First-principles data

Task: estimate the r2SCAN+rVV10 result for tris(acetylacetonato)ruthenium adsorbed on a full inhibitor layer of acetic acid (bound by AcOH + NH2* → C2H3O2* + NH3; 4.3 per nm²), less one molecule per cell, on a-Si<sub>3</sub>N<sub>4</sub> slab terminated by NH<sub>2</sub> (4.3 nm⁻²) and NH (4.3 nm⁻²) (1.16 nm² periodic slab model) (remark: not checked against measurements; one patch of a glass that a learned potential made; the slab has a lower form).
Answer: adsorption energy for molecular (undissociated) adsorption, negative if favorable -1.18 eV

Task: estimate the RPBE//r2SCAN+rVV10 result for HfCl4 adsorbed on Ru(0001)-(1×1)-H with H in fcc sites (1.01 nm² periodic slab model) (remark: not checked against measurements).
Answer: adsorption energy for molecular (undissociated) adsorption, negative if favorable 0.27 eV

Task: estimate the rev-vdW-DF2//r2SCAN+rVV10 result for (cyclopentadienyl)tris(dimethylamido)hafnium adsorbed on a full inhibitor layer of trimethylamine (bound by NMe3 → C3H8N* + ½ H2; 3.4 per nm²), less one molecule per cell, on clean W(110) (1.48 nm² periodic slab model) (remark: not checked against measurements).
Answer: adsorption energy for molecular (undissociated) adsorption, negative if favorable -0.92 eV

Task: estimate the optB88-vdW//r2SCAN+rVV10 result for (2,4-dimethylpentadienyl)(ethylcyclopentadienyl)ruthenium adsorbed on a full inhibitor layer of bis(dimethylamino)dimethylsilane (bound by SiMe2(NMe2)2 + H* → SiC4H12N* + C2H7N; 2.1 per nm²) on a-SiO<sub>2</sub> (4.1 OH/nm²) (1.45 nm² periodic slab model) (remark: not checked against measurements; one patch of a glass that a learned potential made; the slab has a lower form).
Answer: adsorption energy for molecular (undissociated) adsorption, negative if favorable -1.11 eV

Q: What does r2SCAN+rVV10 give for C6H6 adsorbed on a-Al<sub>2</sub>O<sub>3</sub> (7.2 OH/nm²) (1.11 nm² periodic slab model) (remark: not checked against measurements; includes a surface proton's move; one patch of a glass that a learned potential made; the slab has a lower form)?
A: The adsorption energy for molecular (undissociated) adsorption, negative if favorable is -0.68 eV.

Q: What does r2SCAN+rVV10 give for bis(ethylcyclopentadienyl)ruthenium adsorbed on a full inhibitor layer of pyridine (bound by pyridine → C5H4N* + ½ H2; 4.6 per nm²) on clean Mo(110) (1.54 nm² periodic slab model) (remark: not checked against measurements)?
A: The adsorption energy for molecular (undissociated) adsorption, negative if favorable is -0.78 eV.

Task: estimate the rev-vdW-DF2//r2SCAN+rVV10 result for bis(ethylcyclopentadienyl)ruthenium adsorbed on a full inhibitor layer of acetic acid (bound by AcOH + OH* → C2H3O2* + H2O; 6.7 per nm²), less one molecule per cell, on amorphous HfO2 with 6.7 OH per nm² (1.19 nm² cell) (remark: not checked against measurements; one patch of a glass that a learned potential made).
Answer: adsorption energy for molecular (undissociated) adsorption, negative if favorable -0.60 eV

Task: estimate the optB88-vdW//r2SCAN+rVV10 result for butylphosphonic acid adsorbed on O-terminated TiN(111) with 1 ML O on the sites of the next N layer and H on 1/3 of the O atoms (0.93 nm² periodic slab model) (remark: not checked against measurements).
Answer: adsorption energy for molecular (undissociated) adsorption, negative if favorable -1.61 eV

Q: What does r2SCAN+rVV10 give for methoxo(methyl)bis(methylcyclopentadienyl)hafnium adsorbed on a full inhibitor layer of acetylacetone (enol) (bound by Hacac → C5H7O2* + ½ H2; 2.7 per nm²), less one molecule per cell, on bare Cu(111) (1.48 nm² cell) (remark: not checked against measurements)?
A: The adsorption energy for molecular (undissociated) adsorption, negative if favorable is -1.20 eV.